| Crystal | Space group | System | Theory | Remark | Result |
|---|---|---|---|---|---|
| hydroxylated monoclinic ZrO2(-111), with 4.5 bridging OH per nm² | - | HfCl4 adsorbed on a full inhibitor layer of aniline (bound by aniline + OH* → C6H6N* + H2O; 2.3 per nm²), less one molecule per cell,, 1.33 nm² cell, gas at 10 Pa | transition-state theory on r2SCAN+rVV10 | not checked against measurements; with estimated vibrations | log10 of the equilibrium fractional coverage by the intact molecule, ignoring reactions (250 °C) 0.0 |
| zinc-blende SiGe | - | Na(i) defect, ordered alloy, lowest-energy configuration along the migration path | HSE06 | not checked against measurements | relaxation volume (charge +1, Fermi level at the valence band top) 15.9 Å³; relaxation volume (charge +1, Fermi level at the conduction band bottom) 13.1 Å³ |
| reaction IrF6* + Si* → IrF5* + SiF* on Si-terminated IrSi(011) (axes b < a < c) | - | - | r2SCAN+rVV10//rev-vdW-DF2 | the same calculation in rev-vdW-DF2 missed its lab check; the path may rise further; only an estimate, as no saddle converged; further bonds break past the saddle | activation barrier from the separately adsorbed reactants 0.45 eV |
| wz-Al0.67Sc0.33N with a cation-site Ga concentration of 8.33% | - | unstressed, one Al28Sc16Ga4N48 SQS, uniform polarity inversion across the flat-layer hexagonal state | r2SCAN | - | spontaneous polarization (half the charge switched along c) 112.3 μC/cm² |
| bare β-Si3N4(0001) | - | surface N atom (bonded to H and 2 Si; 0.3 Å below the adsorbate-free surface's top heavy atom) beside reacted MeOH (split into CH3O (on Si) and H (on N)), coverage 0.67 per nm² | PBEsol ΔSCF on r2SCAN+rVV10 geometries | its lab check passed, but had no case like this; the surface is metastable, as it has a lower form; other products may be lower | core-level N 1s binding energy (from the vacuum level of the adsorbate-free surface, calibrated to one measured line) 403.52 eV; core-level N 1s binding-energy shift (relative to the substrate's own line) 0.71 eV |
| α-quartz SiO2 | - | Pt(i) defect, total spin moment of 0 μB in the 0 charge state and 1 μB in the -1 charge state | DD-r2SCAN | one charge is never the lowest (negative U) | transition level above valence band (0/-1) 8.18 eV; transition level below conduction band (0/-1) 2.40 eV |
| Li single atom on defective free-standing 1H-MoSe2 monolayer with a seven-atom vacancy (1 Mo + its 6 Se neighbours) | - | - | rev-vdW-DF2 on r2SCAN+rVV10 geometries | not checked against measurements; the top is a crossing of two electronic states; the empty opening is metastable; assumes that the spin changes freely; leaving the opening costs more; this method shows no barrier at that structure | barrier to pass through the sheet from its deepest site -0.04 eV |
| cyclo-CH2CH2CH2CHCH_ads at the W(110) surface | - | - | rev-vdW-DF2 | this method missed its lab check | adsorption energy (negative if bound) -1.94 eV; formation energy (against CH4(g) and H2(g)) 2.86 eV |
| gas-phase reaction e + VH → V⁺ + H + 2e | - | - | ωB97M-V//ωB97X-D3(BJ) | not checked against measurements | thermochemical threshold energy at 0 K 9.11 eV |
| TiZrPb2O6 | R3m | W(i) defect | r2SCAN with HSE06 band edges | a lower state may be missing; the carriers may be the host's own; a charge may not be stable | lowest stable charge -2 e |
| PtGe2 | Pnnm | structure optimized with r2SCAN, axes chosen so that b > a > c | LAK | - | ballistic conductance per area (across the (001) plane) 0.403 ×10¹⁵ S/m²; ballistic conductance per area (across the (100) plane) 0.349 ×10¹⁵ S/m²; ballistic conductance per area (across the (010) plane) 0.480 ×10¹⁵ S/m²; ballistic conductance per area (across the (110) plane) 0.438 ×10¹⁵ S/m²; ballistic conductance per area (across the (101) plane) 0.395 ×10¹⁵ S/m²; ballistic conductance per area (across the (011) plane) 0.420 ×10¹⁵ S/m² |
| amorphous SiO2 with one OH group to six Si (modelled as Si36O75H6) | - | one He atom, at one cell's bottleneck, in a ring of 7 Si and 7 O atoms, centred 2.19 Å from the nearest atom of the undisturbed glass, closest contact He to O 2.42 Å, at the transition state | r2SCAN+rVV10 | the glass is a bond-switching model | harmonic wavenumber of the guest with the glass held still (highest mode) 410 cm-1; harmonic wavenumber of the guest with the glass held still (2nd highest mode) 180 cm-1 |
| amorphous Al2O3 with 7.2 OH per nm² | - | intact adsorbed 1,2,4-triazole, coverage 0.90 per nm² | r2SCAN on r2SCAN+rVV10 geometries | one small patch, and a learned potential made the glass; the surface is metastable, as it has a lower form | shift of the vacuum level by the adsorbate (relative to the adsorbate-free surface) -0.28 eV |
| perovskite-phase SrTiO3 with Ba occupying 1 of the Sr sites in 4 formula units | - | (111) film at 0% biaxial strain, space group Pm, pseudocubic axes a ≤ b ≤ c | r2SCAN+rVV10 | this method missed its lab check; for one orientation of the dopants; the cell is polar, so this may be a frozen ferroelectric's response; r2SCAN+rVV10 missed a lab check of how strain shifts anatase's soft mode; omits the quantum motion that keeps real SrTiO3 non-polar | soft-mode frequency along a 89 cm-1; soft-mode frequency along b 98 cm-1; soft-mode frequency along c 98 cm-1; soft-mode share of the ionic permittivity along a 0.81; soft-mode share of the ionic permittivity along b 0.24; soft-mode share of the ionic permittivity along c 0.24 |
| N(CH3)2-covered Si-terminated tetragonal WSi2(112) | - | simulation cell of 1.24 nm² in the surface plane | RPBE//rev-vdW-DF2 | not checked against measurements; the surface itself rearranges | mean formation energy per adsorbate (5.6 per nm², against CH4(g), NH3(g) and H2(g)) 2.43 eV; mean formation energy per adsorbate (6.4 per nm², against CH4(g), NH3(g) and H2(g)) 2.83 eV |
| O vacancy near the interface of monoclinic HfO2 with its (001) face on amorphous SiO2 | - | 3.5 Å into monoclinic HfO2 from interface 2, site bonded to 3 Hf | HSE06 | one site in one model; the defect moves or rebonds away from this site | net spin moment (charge state +2) 0.00 μB; shortest distance across the vacancy, Hf-Hf (charge state +2) 3.21 Å |
| dissociation of VOF into VF and O in the gas phase | - | - | CCSD(T)//ωB97X-D3(BJ) | not checked against measurements; some of this molecule's thresholds have a large triples correction | bond dissociation energy at 0 K 6.67 eV |
| amorphous SiBCN with 8% H (modelled as Si28B24N54C8H10) | - | reaction B-N + H2 → B-H + H-N of one molecule with one B-N bond, at one 1.46 Å bond picked for a low transition state, with the attacked B bonded to 1 N and 2 C, and the leaving N to 1 B and 2 Si at angles of 98° and 130° to the bond | PBE0-D3(BJ) on r2SCAN+rVV10 geometries | the same calculation in r2SCAN+rVV10 missed its lab check on reaction energies; the glass is a bond-switching model; this glass's gap and easiest reactions may be those of defects; the attacked bond doesn't fully break | reaction energy (from the free gas and the empty glass, negative if favourable) -0.84 eV |
| GaInZnO4 | R3m | Ta(In) defect, modeled as ordered, net charge +2 per defect, ignoring phonon scattering by free carriers, mean over all directions | r2SCAN + T-matrix and Boltzmann transport | this method missed its lab check on dopants that give free carriers; the defect's scattering is probably a little low; the real, disordered material conducts heat much less well | lattice thermal conductivity at 300 K (1e17 defects/cm³) 24.8 W/(m K); lattice thermal conductivity at 300 K (1e18 defects/cm³) 24.7 W/(m K); lattice thermal conductivity at 300 K (1e19 defects/cm³) 24.0 W/(m K); lattice thermal conductivity at 300 K (1e20 defects/cm³) 20.1 W/(m K); lattice thermal conductivity at 300 K (1e21 defects/cm³) 12.3 W/(m K) |
| the gas-phase dissociative electron attachment e⁻ + Ru(CO)3(PMe3) → Ru(CO)2(PMe3)⁻ + CO | - | - | r2SCAN-D4//ωB97X-D3(BJ) | not checked against measurements | thermochemical threshold energy at 0 K 0.89 eV |
| amorphous indium gallium oxide with an atomic In:Ga ratio of 1:1 | - | O atom (bonded to 1 In and 2 Ga; to 3 Ga without the defect; 1.90 Å from the defect) at an O vacancy (charge +2; the missing O was bonded to 2 In and 1 Ga; nearest metals In at 2.1 Å, In at 2.4 Å, Ga at 2.6 Å, Ga at 3.6 Å and In at 3.7 Å) | LAK on r2SCAN geometries | such values missed their lab check; a learned potential made the glass; includes a lasting rearrangement of the glass | quadrupole coupling C_Q of ¹⁷O 5.58 MHz |
| GeSi3 | P-4m2 | Fe(Si) defect, at the 2g position of the ordered alloy, a site surrounded by 2 Si and 2 Ge atoms at 2.38 Å on average | DD-RSH-CAM | this method missed its lab check on levels | emission width at 300 K (electron capture at charge 0) 0.19 eV |
| near-interface V_O at the cation-terminated In0.5Ga0.5As(001)/Al2O3 interface | - | 5.8 Å into the amorphous Al2O3 from interface 1, the upper cation-terminated (001) face of In0.5Ga0.5As against Al2O3, total charge +2, reaction: H in the O vacancy + H on a nearby anion → the vacancy + H2 | r2SCAN + transition-state theory with a kT/h prefactor | one path at one site in one model; not checked against measurements | log10 of the zero-point-corrected forward rate per second (at 125 °C) 8.7; log10 of the zero-point-corrected forward rate per second (at 400 °C) 10.7 |
| 4H-SiC | - | C(Si)-V(Si), 4H, charge state -2, S = 1, Si(h) and Si(k) sites, approx. C1 symmetry | HSE06 | - | net spin on all the C atoms 1.94 electrons; net spin on all the Si atoms 0.06 electrons |